Simulation summary

Formula & Symmetry & Theory & Result \\
\hline
intermetallic Zn$_2$Al & No. 15 & DFT-PBEsol & electronic DOS in a window of about ±0.2 eV centered on the Fermi energy 0.294 states/eV per atom \\
intermetallic Ag$_6$Cu$_2$Zn & No. 69 & DFT-PBEsol & lowest q = 0 optical phonon frequency ν$_{opt}$ (minus sign if imaginary) 76.07 cm^-1 \\